Computed values

Au2Ag6Bi [Immm], at p = 3 GPa by r²SCAN → crystal density 12.62 g cm⁻³, average nearest-neighbour interatomic distance 2.836 Å, minimum first-shell distance around Bi 3.005 Å, relative change in volume ΔV/V0 -2.841 %
Nb3Cu4 [I4/mmm] by r²SCAN → crystal density 8.644 g cm⁻³, average nearest-neighbour interatomic distance 2.619 Å, cell parameter a 3.222 Å, c lattice constant 19.72 Å, average first-shell bond length around the Nb site 2.845 Å
Sn3Zn3Se5Te [P4mm] by r²SCAN → crystal density 6.103 g cm⁻³, average nearest-neighbour interatomic distance 2.676 Å, cell parameter a 4.107 Å, c lattice constant 17.34 Å, average distance from the Zn site to its 6 nearest neighbors 2.849 Å
SnPbGe2 [Pmn21] by r²SCAN → crystal density 6.476 g cm⁻³, average nearest-neighbour interatomic distance 2.672 Å
ZrGaCd2 [I4/mmm] by r²SCAN → crystal density 7.888 g cm⁻³, average nearest-neighbour interatomic distance 2.877 Å, cell parameter a 4.069 Å, c lattice constant 9.812 Å, average distance from the Cd site to its 12 nearest neighbors 3.083 Å
Hf2Mn2N [Cmmm] by r²SCAN → crystal density 10.78 g cm⁻³, average nearest-neighbour interatomic distance 2.095 Å, cell parameter a 6.724 Å, lattice constant b 7.002 Å, c lattice constant 3.148 Å, average first-shell bond length around the Mn site 2.006 Å
FrK2Au3Sb2 [R-3m] by r²SCAN → crystal density 7.175 g cm⁻³, average nearest-neighbour interatomic distance 3.054 Å, cell parameter a 6.448 Å, c lattice constant 21.90 Å, average distance from the Au site to its 2 nearest neighbors 2.668 Å
InAlAsSb [P21/m] by PBEsol → crystal density 5.987 g cm⁻³, average nearest-neighbour interatomic distance 2.664 Å, cell parameter a 3.756 Å, lattice constant b 4.969 Å, c lattice constant 10.10 Å, conventional-cell β 94.96 deg